DFT results

- lone Ti adatom on 1.5% biaxially compressed Cu(100): r2SCAN+rVV10 minimum adatom–Cu distance at the TS of the lowest-barrier hop 2.39 Å, adatom height at the transition state of the easiest hop, relative to the clean surface's outermost atom 1.89 Å, Bader charge in the transition state (TS) of the easiest hop 0.91 e, magnitude of the adatom's Hirshfeld magnetic moment (spin only) at the easiest hop's transition state 1.97 μB